DFT results

## β-Si3N4 in P63/m, P on Si's site next to interstitial H, charge -1, spin 1/2, about C1 symmetry, nucleus: Si with 4 N at 1.74 to 1.75 Å, 3.0 Å from the atom with the most spin
r2SCAN on HSE06 geometries results
remark: this charge is never the stable one; the isotropic part lacks core polarization
²⁹Si a_iso: -34.5 MHz
²⁹Si dipolar hyperfine coupling T (A∥ = a_iso + 2T): -1.69 MHz

## bare RuAl (110) substrate, C atom (in C3H9OSi; bonded to 3 H and Si; one of 3 alike) of reacted SiMe3(OMe) (split into C3H9OSi (on Al and Ru) and CH3 (on Al and Ru)), adsorbed at an areal density of 1.00/nm²
PBEsol ΔSCF on r2SCAN+rVV10 geometries results
remark: not checked against measurements; other products may be lower; the hole is probably overscreened in this small cell
core-level C 1s binding-energy shift (relative to C bonded to 3 H and Si in gaseous SiMe3(OMe), after adding the adsorbate-free surface's work function): -0.85 eV

## transition state of the gas-phase reaction Hf(CH3)2Cp2 + cyclo[CH2SiH2CH2SiH2] → Hf(CH2SiH2CH2SiH2CH3)(CH3)Cp2, singlet path; second reactant: a molecular model of a carbosilane ring of two Si; surface modeled: a low-k organosilicate
ωB97X-D3(BJ) results
remark: another of the model's groups binds in the highest saddle, which may lie too low
imag. freq. (abs. value): 182 cm-1
length of the additional Hf-H bond between the two reactants: 2.30 angstrom
Hf-H Mayer bond order (extra bond between the reactants): 0.16
length of the additional Hf-Si bond between the two reactants: 3.06 angstrom
Hf-Si Mayer bond order (extra bond between the reactants): 0.19
overall charge on the first reactant's atoms by Hirshfeld (stockholder) partitioning: 0.19 e

## reaction Ru(C6H6)(chd)(g) + 31 O3(g) → Ru(s) + 12 CO2(g) + 31 O2(g) + 7 H2O(g), chd: 1,3-cyclohexadiene
ωB97M(2) with measured sublimation enthalpies results
remark: the same calculation in ωB97M-V missed its lab check
ΔrH(298 K): -124.97 eV

## a-GaZnO (Ga:Zn = 1:5), Zn atom (bonded to 4 O; 3.52 Å from the defect) at an O vacancy holding one H (charge -1; as H on metal; the missing O was bonded to 1 Ga and 3 Zn; nearest metals Zn at 1.4 Å, Zn at 1.9 Å, Zn at 2.0 Å, Ga at 2.3 Å and Zn at 3.3 Å)
r²SCAN results
remark: not checked against measurements; a learned potential made the glass; it may ionize in a larger cell; metals trap two of the electrons, and in HSE06 such forms are almost never as stable as charge +1; without the cell's charged background, about 0.2 eV higher per unit of positive charge; with the core hole its sign may differ
initial-state ΔBE(Zn 1s) vs. the Zn mean in the defect-free film: -0.06 eV
initial-state zinc 1s core-electron binding energy minus that of the same atom without the defect: 0.04 eV

## Σ35 (513)[11-2] symmetric tilt grain boundary in rock-salt TiC
GGA-PBEsol results
remark: not checked against measurements
interfacial work of separation: 4.38 J/m^2

## interstitial H in amorphous In-Zn-O with an In/Zn atomic ratio of 1/2, N = 156 atoms, sample 4
HSE results
remark: a learned potential made the glass; not checked against measurements; the RPA puts such levels lower in energy
position of the (+1/-1) defect level below the bottom of the conduction band (energetically most favourable site for each charge, hydride centres only at -1): -1.13 eV
depth of the thermodynamic transition level ε(+1/-1) below the CBM, using the most stable site for each charge: -0.82 eV

## gaseous BMe2(SiCl3)⁻, doublet, anion of: dimethyl(trichlorosilyl)borane
ωB97X-D3(BJ) results
Hirshfeld atomic charge of B: -0.12 e
Hirshfeld partial charge on each Me ligand: -0.19 e
Hirshfeld charge on the trichlorosilyl ligand: -0.51 e
net Hirshfeld spin population at the B site: 0.45
sum of Hirshfeld atomic spin populations within each CH3 ligand: 0.09
Hirshfeld spin population on the trichlorosilyl ligand: 0.36